{"formula": "CoNiAs", "sg": "No. 62", "case": "(010) slab, 7.0 Å film", "xc": "hybrid DFT (HSE06)", "work function [eV]": 4.56}
{"formula": "NaAgIn2Te4", "sg": "No. 121", "case": "(100) slab, 12.8 Å film", "xc": "DFT (r2SCAN)", "surface energy [J/m2]": 0.52}
{"formula": "ThOs2", "sg": "Fd-3m", "case": "neutral Th vacancy, 24-atom cell", "xc": "HSE12", "density of states within about 0.4 eV of the Fermi level [states/eV per atom]": 0.577}
{"formula": "Pb3S2Se", "sg": "No. 15", "case": "substitutional arsenic on the selenium site (AsSe), 1 in 6", "xc": "DFT (r2SCAN)", "remark": "doubtful", "substitution energy [eV]": 1.54}
{"formula": "Fe3Ga", "case": "(10-10) thin film, about 13 Å thick, with Co for the outermost Fe", "xc": "HSEsol", "computed band gap [eV]": 0.00}
{"formula": "NiAuSn4", "sg": "No. 14", "xc": "DFT (r2SCAN)", "formation energy [eV/atom]": -0.04}
{"formula": "Ta2Se", "sg": "No. 129", "case": "substitutional tungsten on the tantalum site (WTa) (14-fold site), 1 in 16", "xc": "rMS-RPBEl", "density of states within about 0.4 eV of the Fermi level [states/eV per atom]": 0.592}
{"formula": "Zr2AgAl2", "sg": "No. 127", "case": "(100) slab, 9.9 Å film", "xc": "DFT (r2SCAN)", "mean distance to the nearest neighbour [Å]": 2.690, "distance between the film's outermost nuclei [Å]": 8.825, "shortest distance between two atoms [Å]": 2.562}